We ran DFT-PBEsol on ThPdSiO (space group P4/nmm) and found that its density is 9.53 g/cm³, its energy above competing phases is 154 meV/atom and its states at Fermi level is 0.49 per eV per atom. When tantalum tungsten gold carbide (Ta2WAu2C2) (space group R3m) is calculated with DFT-r2SCAN, the density is 16.61 g/cm³, the energy above competing phases is 69 meV/atom, the cohesive energy is 6.86 eV/atom and the states at Fermi level is 0.30 per eV per atom.